r²SCAN ΔSCF on r²SCAN+rVV10 geometries predicts that a surface Zn atom (bonded to 3 O, and to O of the adsorbate; 1.4 Å below the adsorbate-free surface's top heavy atom) beside the adsorbed product of the step O-GaEt2* + H2O → O-GaEt(OH)* + C2H6 (earlier: GaEt3 binds at O-H and loses Et as C2H6) on hydroxylated wurtzite ZnO(0001), with 5.6 bridging OH per nm² (coverage 0.92 per nm²) (remark: its lab check passed, but had no case like this; the slab has an unscreened polarization field; the product may have lower forms) has a final-state (screening) part of the Zn 2p3/2 shift (relative to the substrate's own line) of 0.16 eV.